infinite-layer CuCaO₂, under uniaxial strain of +0.75% in the [110] direction by HSE06 hybrid DFT -> calculated band gap 0.00 eV; vs lab value: unstrained CuCaO2 (P4/mmm): band gap = 1.5 eV
In7Pb2 [P-31m] by HSE12s+SOC -> calculated band gap 0.00 eV
tetragonal GeSiC₂ [P4̄m2], +2% isotropic strain within the (001) plane by DFT-LDA -> calculated band gap 1.66 eV
rhombohedral BiMgCaBr [R3̄m], in the CaMgBiI lattice by GW (G0W0@HSE06) -> calculated band gap 2.31 eV
Li3NbS3Te [R3m] by GLLB-SC -> calculated band gap 3.61 eV
tetragonal SiSe₂ [I4̄2d], under an applied pressure of 6 GPa by DFT (PBEsol) -> calculated band gap 1.22 eV; vs lab value: SiSe2 (phase not stated) at ambient pressure: band gap = 2.4 eV
tetragonal Ni₄CaGeP₂ [P4/mmm] by PBEsol+DMFT -> calculated band gap 0.00 eV
MoRuCoSi3 [Pmm2] by BEEF-vdW -> calculated band gap 0.00 eV
monoclinic HgNb₂Cl₆ [C2/m] by M11-L -> calculated band gap 0.00 eV
Nb4RuAlC2 [P-6m2] by r2SCAN+SOC -> calculated band gap 0.00 eV
orthorhombic HfSr₂S₄ [Pbam] by RS-DDH+SOC -> calculated band gap 2.73 eV
tetragonal Sc₂Y₂Si₂N [I4/mmm], in the Y₂Sc₂Ge₂N lattice by HSE06 hybrid DFT -> calculated band gap 0.00 eV
orthorhombic Cu₂SiO₃ [Cmc2₁] by HISS -> calculated band gap 3.70 eV
Ti2Au2CuZnAl2 [P-4m2], on the lattice of Sc2Au2CuZnAl2 by r2SCAN+SOC -> calculated band gap 0.00 eV
monoclinic Al₂In₂PAs₃ [Cm], in the Ga₂Al₂PAs₃ lattice by N12-SX -> calculated band gap 1.67 eV
monoclinic Au₃AgC₄N₄S₄ [Pm] by HSE06 hybrid DFT -> calculated band gap 2.22 eV
wurtzite CdSe, -1.5% isotropic strain within the (112̄0) plane by HSE06 hybrid DFT -> calculated band gap 1.58 eV; vs lab value: unstrained CdSe (wurtzite, P63mc): band gap = 1.73 eV
CdTe by HSE06 hybrid DFT -> calculated band gap 1.52 eV; vs lab value: band gap = 1.56 eV (0 K)
tetragonal Al₂Se₅ [I4/m], -1% isotropic strain within the (001) plane by WC -> calculated band gap 1.58 eV
orthorhombic ZrHf₃N₄ [Pmm2] by HSE06 hybrid DFT -> calculated band gap 0.00 eV
TiCrRu5Ir [Amm2], at 8 GPa by TM -> calculated band gap 0.00 eV
Al2ZrO5 [Cmcm], +1% biaxial strain in the (001) plane, other dimensions held by DFT (PBEsol) -> calculated band gap 4.74 eV
trigonal CrPbInF₆ [P3] by r2SCAN+rVV10 -> calculated band gap 2.46 eV
tetragonal Al₂ZnNiCa [I4mm], in the SrNiZnAl₂ lattice by HSE06 hybrid DFT -> calculated band gap 0.00 eV